Task: estimate the r2SCAN+rVV10 result for Al4O11V2 (space group P321).
Answer: bulk modulus 76 GPa

Task: estimate the r2SCAN+rVV10 result for Na2O5Te2 (space group C2/c).
Answer: bulk modulus 40 GPa

Task: estimate the DFT-r2SCAN result for CuIrS2 (space group Pnma).
Answer: bulk modulus 115 GPa

Q: What does DFT-r2SCAN give for As4Rh6Sc (space group P-6m2)?
A: The bulk modulus is 198 GPa.